r²SCAN gives CuZn2AlSe4 (I-42m, tetragonal) a net magnetic moment of 0.00 μB/atom. r2SCAN+rVV10 gives Tl2CuPdCl6 (P2_1/m, monoclinic) (remark: the magnetic order is undecided) a net magnetic moment of 0.10 μB/atom.